DFT results

| crystal | symmetry | system | theory | remark | result | measured |
|---|---|---|---|---|---|---|
| RbFeP2O7 (rubidium iron pyrophosphate) | P21/c, #14 | - | r²SCAN+U | - | bulk modulus K 60 GPa | - |
| Ti3NbAl2C2 | P3m1, #156 | - | r²SCAN | - | shear modulus μ 125 GPa; modulus of elasticity 297 GPa | - |
| rock-salt barium monoxide | Fm-3m, #225 | - | diffusion Monte Carlo on cohesion (with LDA's fixed nodes) | - | DMC cohesive energy 5.08 eV/atom | cohesive energy 983 kJ/mol, or 5.09 eV per atom (298 K, standard enthalpy of atomisation) |
| Ni9Si2Sb | P4/mmm, #123 | - | derived from the RPA on the volume (on r²SCAN's orbitals) | - | RPA mass density 8.53 g/cc | - |
| V5Cr4Ru | R-3m, #166 | - | r²SCAN | - | net spin moment 0.18 μB per atom | - |
| BaZn2O3 | Cmc21, #36 | - | HSE06 | - | theoretical smallest direct gap 3.55 eV | - |
| Sr5Mn5O13 | P4/m, #83 | - | HSE06 | - | theoretical bandgap energy 1.99 eV | - |
| Ti2Ni-type Hf2Co (1 0 0) surface | - | ISPIN = 1 | r²SCAN | - | workfunction 3.63 eV | - |
| Li2ZnSnTe4 | I-4, #82 | - | r²SCAN+rVV10 | - | mass per unit volume 4.75 g/cc; energy above the lowest-energy combination of other phases 2 meV/atom; atomisation energy per atom 2.95 eV/atom | - |
| Mg2Cd3TeS4 | I-4m2, #119 | - | r²SCAN | - | net spin moment 0.00 μB per atom | - |
| NaCu3F7 | C2/c, #15 | - | r²SCAN+U | - | shear modulus μ 31 GPa; modulus of elasticity 81 GPa | - |
| MgTi2B6 | P6/mmm, #191 | - | r²SCAN | - | mass per unit volume 3.84 g/cc; energy above the lowest-energy combination of other phases 10 meV/atom; atomisation energy per atom 6.15 eV/atom; density of states at the Fermi level 0.09 per eV per atom | - |
| CsK2CoO2 | I4/mmm, #139 | - | r²SCAN | - | volume 22.5 Å³/atom | - |
| MgCrVO4 | Imma, #74 | - | HSE06 | - | volume 10.5 Å³/atom | - |
| Ho3Fe2Ge4 | C2/m, #12 | - | PBEsol+DMFT at 600 K with a fixed double counting | 4f levels left out; 4f moments left out | relative DMFT spectral weight of the magnetic ions at the poorer gap edge (taken as 0 for no gap or a gap set by a wide band) 0.00 %; DMFT lasting moment m averaged over the Fe sites 0.79 Bohr magnetons | - |
| MnRu3 (20-21) surface | P63/mmc, #194 | - | r²SCAN | - | surface energy per unit area 2.67 J/m2 | - |
| LiV(PO4)(OH) | P-1, #2 | - | r²SCAN+U+rVV10 | - | volume 9.6 Å³/atom | - |
| ordered MoTe1.5Se0.5 (11-20) surface | P3m1, #156 | - | r²SCAN+rVV10 | - | surface energy per unit area 1.28 J/m2 | - |
| ZrMn6GaGe5 | P-6m2 | - | r²SCAN | - | mass per unit volume 7.68 g/cc; energy above the lowest-energy combination of other phases 27 meV/atom; atomisation energy per atom 3.91 eV/atom; density of states at the Fermi level 0.23 per eV per atom | - |
| LiCrVO4 | Imma, #74 | - | r²SCAN+U | - | shear modulus μ 68 GPa; modulus of elasticity 174 GPa | - |
| V5Cr | Cmmm | - | PBEsol+DMFT at 600 K with a fixed double counting | - | relative DMFT spectral weight of the magnetic ions at the poorer gap edge (taken as 0 for no gap or a gap set by a wide band) 0.00 % | - |
| Na3Au2Sn (0 2 1) surface | Fmm2, #42 | - | r²SCAN | - | surface energy per unit area 0.41 J/m2 | - |
| murdochite-type Ni6MnO8 (1 0 0) surface | - | - | r²SCAN | - | surface energy per unit area 1.17 J/m2 | - |
| Sc5Te4 | I4/m | - | r²SCAN | - | volume 27.2 Å³/atom | - |